Computed values

Ca3Ag8 (space group Im-3m) / DFT-r2SCAN (remark: In frozen waves, with the same functional and other k-points, the mode nearest to the one at 6 cm⁻¹ lies at 20, so that frequency is doubtful) / dω_max/dP: 5.7 cm-1/GPa / Grüneisen constant of the highest-frequency vibration: 1.78 / lowest Grüneisen parameter among modes from 50 cm-1 upward: 0.9 / bulk modulus (K): 56 GPa
SrInTaO5 (space group No. 15), hole transport / HSE06 + SOC / Seebeck coefficient α for a doping density of 1e+18/cm³ at 600 K: 758 μV/K / Seebeck coefficient α for a doping density of 1e+19/cm³ at 600 K: 560 μV/K / Seebeck coefficient α for a doping density of 1e+20/cm³ at 600 K: 362 μV/K / Seebeck coefficient α for a doping density of 1e+21/cm³ at 600 K: 167 μV/K